DFT results

| Compound | System | Functional | Remark | Result |
|---|---|---|---|---|
| amorphous In-Ga oxide (In:Ga = 1:5) | O atom (bonded to 1 In and 3 Ga; to 1 In and 2 Ga without the defect; 2.65 Å from the defect) at an O vacancy holding one H (charge -1; as H on metal; the missing O was bonded to 4 Ga; nearest metals Ga at 1.4 Å, Ga at 1.8 Å, Ga at 2.3 Å, Ga at 2.5 Å and Ga at 3.3 Å) | HSE06 on r2SCAN geometries | such values missed their lab check; a learned potential made the glass; it may ionize in a larger cell; metals trap two of the electrons, and in HSE06 such forms are almost never as stable as charge +1 | ¹⁷O quadrupolar coupling constant C_Q 3.33 MHz |
| amorphous In-Ga-Zn oxide (In:Ga:Zn = 4:1:1) | O atom (bonded to 1 In, 1 Ga and 1 Zn; to 1 In, 1 Ga and 2 Zn without the defect; 3.32 Å from the defect) at an O vacancy (charge +2; the missing O was bonded to 3 In; nearest metals In at 2.3 Å, In at 2.5 Å, In at 2.8 Å, In at 3.0 Å and In at 3.1 Å) | HSE06 on r2SCAN geometries | such values missed their lab check; a learned potential made the glass | ¹⁷O quadrupolar coupling constant C_Q 3.54 MHz |
| amorphous InGaZnO₄ generated with a cooling rate of 3 K/ps | O atom (neighbours Ga at 1.84 Å (which has 4 O), Zn at 1.94 Å (3 O), In at 2.19 Å (5 O), In at 2.50 Å (5 O); H at 2.25 Å; 2.25 Å from the defect) at an O vacancy holding one H (charge -1; as H on metal; the missing O was bonded to 2 In and 1 Zn; nearest metals In at 1.8 Å, In at 1.9 Å, Zn at 2.2 Å, Ga at 3.3 Å and Zn at 3.5 Å) | DFT (r2SCAN) | such values missed their lab check; a learned potential made the glass; it may ionize in a larger cell; metals trap two of the electrons, and in HSE06 such forms are almost never as stable as charge +1 | ¹⁷O quadrupolar coupling constant C_Q 2.13 MHz; EFG tensor asymmetry 0.81 |
| amorphous InGaZnO_x (In/Ga/Zn molar ratio 2/3/1) | O atom (bonded to 2 In and 1 Ga; 1.91 Å from the defect) at interstitial H (charge -1; as a hydroxyl; nearest metals Ga at 2.5 Å, In at 2.6 Å, In at 2.7 Å, In at 3.0 Å and In at 3.2 Å) | LAK on r2SCAN geometries | such values missed their lab check; a learned potential made the glass; it may ionize in a larger cell; metals trap two of the electrons, and in HSE06 such forms are almost never as stable as charge +1 | ¹⁷O quadrupolar coupling constant C_Q 3.34 MHz |
| a-InZnO (In:Zn = 2:1) | O atom (bonded to 2 In and 2 Zn; to 2 In and 3 Zn without the defect; 3.72 Å from the defect) at interstitial H (charge -1; as a hydroxyl; nearest metals In at 2.4 Å, In at 2.6 Å, Zn at 2.7 Å, Zn at 2.7 Å and In at 2.8 Å) | DFT (r2SCAN) | such values missed their lab check; a learned potential made the glass; it may ionize in a larger cell; metals trap two of the electrons, and in HSE06 such forms are almost never as stable as charge +1 | ¹⁷O quadrupolar coupling constant C_Q -1.90 MHz; EFG tensor asymmetry 0.80 |
| a-GaZnO (Ga:Zn = 1:1) | O atom (bonded to 2 Ga and 1 Zn; 3.72 Å from the defect) at an O vacancy (charge +2; the missing O was bonded to 3 Ga; nearest metals Ga at 1.8 Å, Ga at 1.8 Å, Ga at 2.3 Å, Zn at 3.3 Å and Zn at 3.4 Å) | HSE06 on r2SCAN geometries | such values missed their lab check; a learned potential made the glass; includes a lasting rearrangement of the glass | ¹⁷O quadrupolar coupling constant C_Q 4.93 MHz |
| amorphous Ga-Zn oxide (Ga:Zn = 5:1) | O atom (bonded to 2 Ga and 1 Zn; 3.38 Å from the defect) at an O vacancy (charge +2; the missing O was bonded to 2 Ga and 1 Zn; nearest metals Ga at 1.6 Å, Ga at 2.4 Å, Zn at 2.8 Å, Ga at 3.4 Å and Ga at 3.6 Å) | HSE06 on r2SCAN geometries | such values missed their lab check; a learned potential made the glass | ¹⁷O quadrupolar coupling constant C_Q 4.71 MHz |
| a-InZnO (In:Zn = 1:3) | O atom (bonded to 1 In and 3 Zn; 2.80 Å from the defect) at interstitial H (charge +1; as a hydroxyl; nearest metals Zn at 2.3 Å, Zn at 2.4 Å, In at 2.7 Å, Zn at 2.9 Å and Zn at 3.2 Å) | HSE06 on r2SCAN geometries | such values missed their lab check; a learned potential made the glass; includes a lasting rearrangement of the glass | ¹⁷O quadrupolar coupling constant C_Q 2.59 MHz |
| amorphous InGaZnO_x (In/Ga/Zn molar ratio 1/3/2) | O atom (bonded to 2 In and 1 Ga; 3.83 Å from the defect) at an O vacancy (charge +2; the missing O was bonded to 1 In, 1 Ga and 2 Zn; nearest metals Ga at 2.0 Å, Zn at 2.1 Å, Zn at 2.5 Å, In at 2.7 Å and Ga at 3.5 Å) | LAK on r2SCAN geometries | such values missed their lab check; a learned potential made the glass; includes a lasting rearrangement of the glass | ¹⁷O quadrupolar coupling constant C_Q 4.06 MHz |
| amorphous InGaZnO_x (In/Ga/Zn molar ratio 1/4/1) | O atom (bonded to 3 Ga; 2.62 Å from the defect) at an O vacancy (charge +2; the missing O was bonded to 1 In and 2 Ga; nearest metals In at 1.8 Å, Ga at 2.2 Å, Ga at 2.5 Å, In at 3.2 Å and Ga at 3.5 Å) | HSE06 on r2SCAN geometries | such values missed their lab check; a learned potential made the glass; includes a lasting rearrangement of the glass | ¹⁷O quadrupolar coupling constant C_Q 6.15 MHz |
| a-InZnO (In:Zn = 1:1) | O atom (bonded to 2 In and 2 Zn; 2.82 Å from the defect) at interstitial H (charge -1; as H on metal; nearest metals Zn at 1.7 Å, Zn at 1.7 Å, Zn at 2.1 Å, In at 3.4 Å and Zn at 3.5 Å) | HSE06 on r2SCAN geometries | such values missed their lab check; a learned potential made the glass; usually not the lowest form at this charge; includes a lasting rearrangement of the glass; the sign means little, as η is near 1 | ¹⁷O quadrupolar coupling constant C_Q 1.73 MHz |
| amorphous In-Ga-Zn oxide (In:Ga:Zn = 3:2:1) | O atom (bonded to 1 In, 1 Ga and 1 Zn; 3.17 Å from the defect) at an O vacancy (charge 0; the missing O was bonded to 1 In, 1 Ga and 1 Zn; nearest metals Zn at 1.5 Å, Ga at 1.7 Å, In at 2.5 Å, In at 3.1 Å and Ga at 3.4 Å) | DFT (r2SCAN) | such values missed their lab check; a learned potential made the glass | ¹⁷O quadrupolar coupling constant C_Q 4.87 MHz; EFG tensor asymmetry 0.85 |
| amorphous In-Ga-Zn oxide (In:Ga:Zn = 2:1:2) | O atom (bonded to 1 In and 3 Zn; 2.63 Å from the defect) at an O vacancy holding one H (charge +1; as H on metal; the missing O was bonded to 1 Ga and 3 Zn; nearest metals Zn at 2.0 Å, Zn at 2.2 Å, Ga at 2.3 Å, Zn at 2.7 Å and Zn at 3.3 Å) | DFT (r2SCAN) | such values missed their lab check; a learned potential made the glass | ¹⁷O quadrupolar coupling constant C_Q 1.73 MHz; EFG tensor asymmetry 0.51 |
| a-InGaO (In:Ga = 2:1) | O atom (bonded to 1 In and 2 Ga; 3.37 Å from the defect) at an O vacancy (charge +2; the missing O was bonded to 2 In and 2 Ga; nearest metals In at 2.1 Å, Ga at 2.2 Å, In at 2.2 Å, Ga at 2.5 Å and Ga at 3.7 Å) | LAK on r2SCAN geometries | such values missed their lab check; a learned potential made the glass | ¹⁷O quadrupolar coupling constant C_Q 2.79 MHz |
| a-InGaO (In:Ga = 1:2) | O atom (bonded to 1 In and 2 Ga; 3.56 Å from the defect) at an O vacancy holding one H (charge -1; as H on metal; the missing O was bonded to 1 In and 2 Ga; nearest metals Ga at 1.6 Å, In at 1.7 Å, Ga at 2.1 Å, Ga at 3.2 Å and Ga at 3.8 Å) | LAK on r2SCAN geometries | such values missed their lab check; a learned potential made the glass; metals trap two of the electrons, and in HSE06 such forms are almost never as stable as charge +1 | ¹⁷O quadrupolar coupling constant C_Q 4.73 MHz |
| amorphous InGaZnO_x (In/Ga/Zn molar ratio 5/1/6) | O atom (bonded to 1 In and 3 Zn at 1.88 to 2.18 Å), quenched structure 5, no defects | r2SCAN with semicore states | such values missed their lab check; a learned potential made the glass | ¹⁷O quadrupolar coupling constant C_Q 1.53 MHz |
| amorphous InGaZnO_x (In/Ga/Zn molar ratio 10/1/1) | O atom (bonded to 3 In and 1 Ga; 3.92 Å from the defect) at interstitial H (charge -1; as a hydroxyl; nearest metals Ga at 2.4 Å, In at 2.6 Å, In at 2.7 Å, In at 2.7 Å and In at 3.2 Å) | LAK on r2SCAN geometries | such values missed their lab check; a learned potential made the glass; metals trap two of the electrons, and in HSE06 such forms are almost never as stable as charge +1; includes a lasting rearrangement of the glass | ¹⁷O quadrupolar coupling constant C_Q -2.62 MHz |
| amorphous In-Zn oxide (In:Zn = 1:2) | O atom (bonded to 2 In and 2 Zn; to 2 In and 3 Zn without the defect; 3.20 Å from the defect) at an O vacancy holding one H (charge +1; as H on metal; the missing O was bonded to 2 In and 2 Zn; nearest metals Zn at 1.9 Å, In at 2.0 Å, Zn at 2.3 Å, In at 2.4 Å and Zn at 3.3 Å) | LAK on r2SCAN geometries | such values missed their lab check; a learned potential made the glass | ¹⁷O quadrupolar coupling constant C_Q 2.71 MHz |
| amorphous InGaZnO_x (In/Ga/Zn molar ratio 1/1/4) | O atom (bonded to 1 In, 1 Ga and 1 Zn; 2.92 Å from the defect) at interstitial H (charge +1; as a hydroxyl; nearest metals Zn at 2.3 Å, Ga at 2.6 Å, Ga at 2.7 Å, In at 2.9 Å and Zn at 2.9 Å) | HSE06 on r2SCAN geometries | such values missed their lab check; a learned potential made the glass | ¹⁷O quadrupolar coupling constant C_Q 4.73 MHz |
| amorphous Ga₂O₃ (a-Ga₂O₃) | O atom (bonded to 3 Ga at 1.78 to 2.00 Å), quenched structure 5, no defects | r2SCAN with semicore states | such values missed their lab check; a learned potential made the glass | ¹⁷O quadrupolar coupling constant C_Q 5.34 MHz |
| amorphous InGaZnO_x (In/Ga/Zn molar ratio 1/3/6) | O atom (neighbours Zn at 1.88 Å (which has 3 O), Ga at 1.94 Å (4 O), Zn at 2.04 Å (4 O), Zn at 2.22 Å (4 O); 2.75 Å from the defect) at an O vacancy (charge +2; the missing O was bonded to 4 Zn; nearest metals Zn at 2.1 Å, Zn at 2.6 Å, Zn at 2.8 Å, Zn at 2.9 Å and Ga at 3.5 Å) | HSE06 on r2SCAN geometries | such values missed their lab check; a learned potential made the glass | ¹⁷O quadrupolar coupling constant C_Q 1.86 MHz; EFG tensor asymmetry 0.80 |
| a-InGaO (In:Ga = 1:1) | O atom (bonded to 1 In and 2 Ga; 3.32 Å from the defect) at an O vacancy (charge +2; the missing O was bonded to 2 In and 1 Ga; nearest metals In at 2.3 Å, In at 2.4 Å, Ga at 3.3 Å, In at 3.4 Å and In at 3.6 Å) | LAK on r2SCAN geometries | such values missed their lab check; a learned potential made the glass | ¹⁷O quadrupolar coupling constant C_Q 5.10 MHz |
| amorphous Ga-Zn oxide (Ga:Zn = 1:2) | O atom (bonded to 1 Ga and 2 Zn; 3.08 Å from the defect) at an O vacancy (charge +2; the missing O was bonded to 3 Zn; nearest metals Zn at 1.8 Å, Zn at 1.9 Å, Ga at 3.0 Å, Ga at 3.1 Å and Ga at 3.2 Å) | LAK on r2SCAN geometries | such values missed their lab check; a learned potential made the glass; includes a lasting rearrangement of the glass | ¹⁷O quadrupolar coupling constant C_Q 3.72 MHz |
| a-GaZnO (Ga:Zn = 1:5) | O atom (bonded to 4 Zn; 3.21 Å from the defect) at an O vacancy (charge 0; the missing O was bonded to 1 Ga and 3 Zn; nearest metals Ga at 1.6 Å, Zn at 1.7 Å, Zn at 2.6 Å, Zn at 2.8 Å and Ga at 3.2 Å) | LAK on r2SCAN geometries | such values missed their lab check; a learned potential made the glass | ¹⁷O quadrupolar coupling constant C_Q 4.70 MHz |
| amorphous In-Ga oxide (In:Ga = 3:1) | O atom (bonded to 2 In and 1 Ga; 2.82 Å from the defect) at an O vacancy holding one H (charge +1; as H on metal; the missing O was bonded to 4 In; nearest metals In at 2.0 Å, In at 2.2 Å, In at 2.4 Å, In at 2.6 Å and In at 3.3 Å) | HSE06 on r2SCAN geometries | such values missed their lab check; a learned potential made the glass | ¹⁷O quadrupolar coupling constant C_Q 3.91 MHz |
| amorphous In₂O₃ (a-In₂O₃) | O atom (bonded to 4 In; 3.98 Å from the defect) at an O vacancy holding one H (charge +1; as H on metal; the missing O was bonded to 4 In; nearest metals In at 2.3 Å, In at 2.4 Å, In at 2.5 Å, In at 2.5 Å and In at 3.0 Å) | DFT (r2SCAN) | such values missed their lab check; a learned potential made the glass | ¹⁷O quadrupolar coupling constant C_Q 1.93 MHz; EFG tensor asymmetry 0.51 |
| amorphous InGaZnO_x (In/Ga/Zn molar ratio 3/1/1) | O atom (bonded to 1 In and 2 Ga at 1.85 to 2.12 Å), quenched structure 5, no defects | LAK on r2SCAN geometries | such values missed their lab check; a learned potential made the glass | ¹⁷O quadrupolar coupling constant C_Q 4.28 MHz |
| a-GaZnO (Ga:Zn = 2:1) | O atom (bonded to 1 Ga and 3 Zn; 3.40 Å from the defect) at interstitial H (charge -1; as H on metal; nearest metals Zn at 1.7 Å, Ga at 1.7 Å, Ga at 2.8 Å, Ga at 3.0 Å and Ga at 3.4 Å) | DFT (r2SCAN) | such values missed their lab check; a learned potential made the glass; usually not the lowest form at this charge | ¹⁷O quadrupolar coupling constant C_Q 2.17 MHz; EFG tensor asymmetry 0.77 |
| a-InZnO (In:Zn = 5:1) | O atom (bonded to 3 In; 3.71 Å from the defect) at an O vacancy holding one H (charge -1; as H on metal; the missing O was bonded to 3 In; nearest metals In at 1.7 Å, In at 1.9 Å, In at 2.3 Å, Zn at 3.0 Å and In at 3.8 Å) | DFT (r2SCAN) | such values missed their lab check; a learned potential made the glass; it may ionize in a larger cell; metals trap two of the electrons, and in HSE06 such forms are almost never as stable as charge +1 | ¹⁷O quadrupolar coupling constant C_Q 5.10 MHz; EFG tensor asymmetry 0.46 |
| amorphous InGaZnO_x (In/Ga/Zn molar ratio 1/2/1) | O atom (bonded to 3 In and 1 Zn; 3.72 Å from the defect) at an O vacancy holding one H (charge -1; as H on metal; the missing O was bonded to 1 In and 2 Zn; nearest metals Zn at 1.7 Å, Zn at 1.9 Å, In at 2.3 Å, Ga at 3.3 Å and Ga at 3.7 Å) | HSE06 on r2SCAN geometries | such values missed their lab check; a learned potential made the glass; metals trap two of the electrons, and in HSE06 such forms are almost never as stable as charge +1 | ¹⁷O quadrupolar coupling constant C_Q -2.27 MHz |
| amorphous InGaZnO_x (In/Ga/Zn molar ratio 5/1/3) | O atom (bonded to 4 In at 2.11 to 2.49 Å), quenched structure 5, no defects | r2SCAN with semicore states | such values missed their lab check; a learned potential made the glass; the sign means little, as η is near 1 | ¹⁷O quadrupolar coupling constant C_Q -0.84 MHz |
| amorphous In-Ga-Zn oxide (In:Ga:Zn = 2:1:3) | O atom (bonded to 1 Ga and 2 Zn; 2.84 Å from the defect) at an O vacancy holding one H (charge +1; as H on metal; the missing O was bonded to 1 In, 1 Ga and 1 Zn; nearest metals Zn at 1.9 Å, In at 2.2 Å, In at 3.0 Å, Zn at 3.1 Å and Zn at 3.1 Å) | HSE06 on r2SCAN geometries | such values missed their lab check; a learned potential made the glass; includes a lasting rearrangement of the glass | ¹⁷O quadrupolar coupling constant C_Q -3.76 MHz |